First-principles data

At the DFT-r2SCAN level, α-lead orthovanadate shows an electron Frohlich coupling of 5.51, a hole Frohlich coupling of 4.12, a hole polaron binding of 162 meV, a hole polaron mass of 3.8 m_e and a mean longitudinal polar phonon of 37 meV.
According to r2SCAN+rVV10 and r2SCAN, MoSbOF9 [P21/c] has a strongest infrared line of 572 cm-1, a strongest infrared line's intensity of 294 km/mol, a total infrared intensity of 2720 km/mol and a highest polar longitudinal frequency of 1097 cm-1.
According to r2SCAN + SOC, CB electrons in SrCd<sub>2</sub>P<sub>2</sub> [No. 164] has a Seebeck coefficient at 600 K (doping 1e+18 per cm³) of -488 μV/K, a Seebeck coefficient at 600 K (doping 1e+19 per cm³) of -299 μV/K, a Seebeck coefficient at 600 K (doping 1e+20 per cm³) of -135 μV/K and a Seebeck coefficient at 600 K (doping 1e+21 per cm³) of -74 μV/K.
At the DFT-r2SCAN level, CuGa3P2Se2 [P-4m2] shows a rms displacement at 298 K (Cu, c) of 0.123 Å, a rms displacement at 298 K (Cu, perpendicular to c) of 0.124 Å, a rms displacement at 298 K (Ga, c) of 0.090 Å, a rms displacement at 298 K (Ga, perpendicular to c) of 0.087 Å, a rms displacement at 298 K (P, c) of 0.084 Å and a rms displacement at 298 K (P, perpendicular to c) of 0.080 Å.
At the HSE06 + SOC level, holes in Ca5P3F [P63/mcm] shows a highest power factor over relaxation time (300 K) of 2.2 ×10¹⁰ W/(m K² s), a highest power factor over relaxation time (600 K) of 5.8 ×10¹⁰ W/(m K² s) and a highest power factor over relaxation time (900 K) of 10 ×10¹⁰ W/(m K² s).
At the r2SCAN + SOC level, HgCd5O6 [C2/m] (remark: The undoped crystal's own electrons and holes change the coefficient by 10 μV/K or more up to 10²¹ per cm³ at 300 K, up to 10²¹ at 600 K and up to 10²¹ at 900 K, and the second set's often at heavier doping and lower temperature too. Those values hang on the overlap, and on giving electrons and holes the same relaxation time. r2SCAN can close a real gap) shows a undoped Seebeck coefficient (300 K) of 3 μV/K, a undoped Seebeck coefficient (600 K) of 2 μV/K and a undoped Seebeck coefficient (900 K) of -1 μV/K.
At the DFT-r2SCAN level, Mg<sub>2</sub>InCr<sub>3</sub>S<sub>8</sub> [No. 166] shows a rms displacement along one axis at 298 K (Mg) of 0.094 Å, a rms displacement along one axis at 298 K (In) of 0.094 Å, a rms displacement along one axis at 298 K (Cr) of 0.078 Å and a rms displacement along one axis at 298 K (S) of 0.085 Å.
According to DFT-r2SCAN, Pr<sub>3</sub>Si<sub>2</sub>S<sub>8</sub>Cl [No. 15] (remark: has imaginary modes; without LO-TO splitting) has a highest zone-center phonon of 570 cm-1.